When Nb3B4 (C2/m) is calculated with PBEsol+DMFT, the largest screened d-shell local moment in the paramagnetic phase is 0.038 μB and the maximum equal-time d-shell moment is 1.683 μB.

When La4FeRuRh2Ge8 (Cm) is calculated with LAK (remark: doubtful: it includes the strain energy of another functional's geometry), the ΔEf is -0.67 eV atom⁻¹.

When an atomically thin sheet of trigonal SnHf2S6 (P-31m) (2L) is calculated with TM, the theoretical minimum direct band gap is 1.327 eV.

We ran HISS on a (101) slab of tetragonal Co2RbSe2 (I4/mmm) (thickness t = 7.4 Å) and found that its magnetic moment per atom is 1.00 μB/atom.

We ran LDA on a (110) slab of tetragonal Al2AgMn (P4/mmm) (thickness t = 3.9 Å) and found that its work function Φ is 4.30 eV.

We ran r2SCAN on orthorhombic AgLi2NaI4 (Aem2) and found that its ΔEf is -1.24 eV atom⁻¹.

We ran r²SCAN+D4 on an atomically thin sheet of monoclinic Ga6Te4SeS (Cm) (2L) and found that its CBM effective mass is 0.35 m0.

When HoRh2B2C (I4/mmm) is calculated with HSE06 (remark: not the ground state), the magnetic moment per atom is 0.67 μB/atom.